Compound  Space group  System  Theory  Remark  Result
ordered Hf$_{0.5}$Zr$_{0.5}$O$_{2}$  Pc  substitutional La on the Hf site neighboring substitutional Ta on the Hf site, polar orthorhombic phase, Hf and Zr in alternate (001) planes, charge 0, atom: O with 1 Ta at 1.88 Å, 1 Zr at 2.22 Å and 1 La at 2.43 Å, 1.9 Å from the defect  PBEsol ΔSCF on r2SCAN geometries  such values missed their lab check  core-level O 1s binding-energy shift (relative to the same site in the perfect crystal) 0.31 eV; core-level O 1s binding-energy shift (relative to the mean over O's sites in the perfect crystal) 0.08 eV
the reaction Co(CO)4* → Co(CO)3* + CO* on Co/Si-terminated CoSi(100) precovered with 5.1 CH3 per nm²  -  1.17 nm² cell  r2SCAN+rVV10//rev-vdW-DF2  the same calculation in rev-vdW-DF2 missed its lab check on clean surfaces' barriers; the barrier may be too low, as DFT didn't follow the whole path; no saddle was found on the path; the slab's lower magnetic state isn't used; the clean surface's value is doubtful; the top lies below the separated reactants or products  energy of the proposed path's top less that on the clean surface, both relative to the gas 0.83 eV
β-Si$_{3}$N$_{4}$(0001) surface with 6.0 NH$_{2}$ and 6.0 NH groups per nm²  -  W atom (in Cl3H3N2W; bonded to N and 3 Cl, and to N of the surface) of the adsorbed product of the step N-WCl4* + N2H4 → N-WCl3(NHNH2)* + HCl (earlier: WCl5 binds at N-H and loses Cl as HCl), adsorbed at an areal density of 0.67/nm²  r2SCAN on r2SCAN+rVV10 geometries  the product may have lower forms  Bader charge of W (ground state) 2.24 e; Bader charge of W (with the core hole, counting its charge) 2.02 e; local spin moment of W (ground state) 0.85 μB; local spin moment of W (with the core hole) 0.79 μB; adsorbate's gain of Bader electrons with the core hole (which overstates the charge transfer) 0.47
H-terminated Si(100)-(2×1) (one H per dimer atom)  -  band of the Si-H stretch of SiH bonded to three Si (5 modes per cell) at the reacting site before the step Si-H* + MoOCl4 → Si-MoOCl3* + HCl, 1.2 nm² per periodic cell  rev-vdW-DF2  -  mean length of the stretching bonds 1.505 Å